Simulation summary

With r2SCAN, we obtain for the (11-20) surface of La3ZnAlS7 [P63] (ending in La over S, from the bulk band edges) an E_vac − E_CBM of 1.77 eV.
With r2SCAN, we obtain for Y₅La₁₁O₂₄(001) surface [C2] (outermost layer LaO₂, subsurface LaYO₂, LaO₂, LaO₂, Y₂O₂, LaO₂, LaO₂ and La₂O, from the bulk band edges) a valence band maximum below the vacuum level of 4.23 eV.
With r2SCAN, we obtain for Pd at infinite dilution in GaMg₂Li [Fm3̄m] (remark: it replaces Ga; with a chemical potential of -0.6 eV for the replaced atom) an enthalpy of dissolution of the solute from its elemental form of -2.21 eV.
With r2SCAN, we obtain for PtY₂(100) surface [Pnma] (outermost layer Y, subsurface Pt) a work function Φ of 2.80 eV.
Calculations on Sc₄BS₃(201) surface [Cmmm] (outermost layer Sc, subsurface Sc₂BS₃) with r2SCAN yield a surface relaxation Δz of the outer Sc atoms (relative to the slab center, outward positive) of -0.26 Å.
With r2SCAN, we obtain for a dilute Ta solute in PdIn [Pm-3m] (remark: it replaces In; with a chemical potential of -0.49 eV for the replaced atom) an enthalpy of dissolution of the solute from its elemental form of 0.64 eV.
Calculations on the (100) surface of C8H10Cl2MnN4O2 [C2/c] (ending in H over C) with r²SCAN+rVV10 yield a local magnetic moment of the topmost Mn atoms of 4.23 μ_B.
With HSE06, we obtain for magnesium at the silicon position complexed with boron at the silicon position (Mg(Si)–B(Si)) in β-silicon nitride [P6₃/m] (remark: the host may rearrange around B_Si–Mg_Si(+1)) an association energy (positive means attraction) for (B(Si)–Mg(Si))• formed from B(Si)× + Mg(Si)× + h⁺ of 1.13 eV.